According to r2SCAN+rVV10 with HSE06 band edges, orthorhombic ScAlO3(001) on a cubic ZnTe(110) substrate has a valence offset (film less substrate) of -2.83 eV and a conduction offset (film less substrate) of 1.67 eV.

At the r2SCAN+rVV10 level, tetragonal In(110) deposited on orthorhombic CaSc2O4(001) shows a shortest distance across of 2.20 Å and an interface dipole of 0.887 eV.

According to HSE06 with spin–orbit coupling, the Ge/Si0.34375Ge0.53125Sn0.125 heterojunction (substrate: Si0.1875Ge0.8125(001)) has an electron barrier from the first layer into the second of -0.0787 eV, a hole barrier from the first layer into the second of 0.0994 eV, a calculated first layer's gap of 0.710 eV and a calculated second layer's gap of 0.730 eV.

According to r2SCAN+rVV10, hexagonal Ti2AlC(0001) deposited on orthorhombic SnS(100) has a shortest distance across of 2.37 Å and an interface dipole of 0.734 eV.

At the r2SCAN+rVV10 with HSE06 band edges level, cubic NiSi2(110) on cubic GaN(110) (remark: this method failed a lab check: a barrier's change between two metals on one substrate) shows an electron barrier of 0.607 eV and a hole barrier of 2.40 eV.

At the r2SCAN+rVV10 level, tetragonal MoO2(100) deposited on rhombohedral B6P(10-11) shows a shortest distance across of 1.43 Å and an interface dipole of 0.0476 eV.

According to r2SCAN+rVV10 with HSE06 band edges, monoclinic ScTaO4(010) on a rhombohedral Al2O3(01-12) substrate has a valence offset (film less substrate) of -0.472 eV and a conduction offset (film less substrate) of -2.88 eV.

At the r²SCAN level, V3SiC (space group Cmcm) shows a bulk modulus of 230 GPa.

At the r2SCAN+rVV10 with HSE06 band edges level, monolayer MoSe2 on NbN(100) (remark: this method failed a lab check: a barrier's change between two contacts, against spectra) shows an electron barrier of 0.340 eV and a hole barrier of 1.46 eV.

According to r2SCAN+rVV10, hexagonal GaN(0001)A deposited on cubic Li2O(111) has a work of separation of 2.70 J/m², a shortest distance across of 1.90 Å and an interface dipole of 2.48 eV.

According to r2SCAN+rVV10 with HSE06 band edges, cubic ScAl3(100) on cubic HgF2(110), lattice match 3 (remark: this method failed a lab check: a barrier's change between two metals on one substrate) has an electron barrier of -0.329 eV and a hole barrier of 2.81 eV.

According to r2SCAN+rVV10, hexagonal Pm(0001) deposited on monoclinic NbAs2(001) has a work of separation of 3.73 J/m², a shortest distance across of 2.73 Å and a contact potential of -2.07 eV.

At the r2SCAN+rVV10 with HSE06 band edges level, monoclinic Cu2GeS3(010) on a cubic C(110) substrate shows a valence offset (film less substrate) of 0.729 eV and a conduction offset (film less substrate) of -3.35 eV.

According to HSE06 with spin–orbit coupling, Ge0.875Sn0.125/Si0.71875Ge0.1875Sn0.09375 on Ge(001) has an electron barrier from the first layer into the second of -0.342 eV and a hole barrier from the first layer into the second of 0.595 eV.

At the r2SCAN+rVV10 with HSE06 band edges level, P63/mmc CrSb(10-11) on Immm K2PtS2(011) (remark: this method failed a lab check: a barrier's change between two metals on one substrate) shows an electron barrier of 0.770 eV and a hole barrier of 1.63 eV.

At the r2SCAN+rVV10 level, tetragonal Mo2N(100) deposited on tetragonal Ag2ZnSnS4(110) shows a shortest distance across of 2.42 Å and an interface dipole of -1.09 eV.

At the r2SCAN+rVV10 with HSE06 band edges level, cubic Ag(111) on orthorhombic Ca2Si(011), lattice match 2 (remark: this method failed a lab check: a barrier's change between two metals on one substrate) shows an electron barrier of 0.518 eV and a hole barrier of 0.159 eV.

At the r2SCAN+rVV10 with HSE06 band edges level, orthorhombic BaPd(010) on cubic BP(110) (remark: this method failed a lab check: a barrier's change between two metals on one substrate) shows an electron barrier of 0.910 eV and a hole barrier of 1.04 eV.

At the r2SCAN+rVV10 level, hexagonal Na3As(0001) deposited on tetragonal Ba2ZrO4(001) shows a work of separation of 0.759 J/m², a shortest distance across of 2.18 Å and an interface dipole of 0.390 eV.

At the r2SCAN+rVV10 with HSE06 band edges level, tetragonal TaO2(100) on rhombohedral AlF3(01-12) (remark: this method failed a lab check: a barrier's change between two metals on one substrate) shows an electron barrier of 3.99 eV and a hole barrier of 6.76 eV.

According to HSE06 with spin–orbit coupling, the InAs/In0.9375Al0.0625As0.8125P0.1875 heterojunction (substrate: InAs(110)) has an electron barrier from the first layer into the second of 0.106 eV, a hole barrier from the first layer into the second of 0.0718 eV, a calculated first layer's gap of 0.300 eV and a calculated second layer's gap of 0.477 eV.

At the r2SCAN+rVV10 with HSE06 band edges level, Fm-3m SrO(100) on I41/a CaWO4(001) shows a valence offset (film less substrate) of 3.25 eV and a conduction offset (film less substrate) of 2.45 eV.

At the r2SCAN+rVV10 with HSE06 band edges level, the W(111)–GeSe monolayer interface (remark: the sheet didn't stay whole; this method failed a lab check: a barrier's change between two contacts, against spectra) shows an electron barrier of 1.12 eV and a hole barrier of 0.747 eV.

At the r2SCAN+rVV10 with HSE06 band edges level, orthorhombic Ag3Sn(100) on tetragonal SrAu2O4(100) (remark: this method failed a lab check: a barrier's change between two metals on one substrate) shows an electron barrier of 1.12 eV and a hole barrier of 2.00 eV.